{"formula": "PCl3 on clean Rh(111)", "case": "coverage 1.01 per nm², intact", "xc": "vdW-DF2", "remark": "at best metastable, as a reacted form is lower in r2SCAN+rVV10", "shortest interfacial P-Rh bond, adsorbate P to substrate Rh [Å]": 2.18}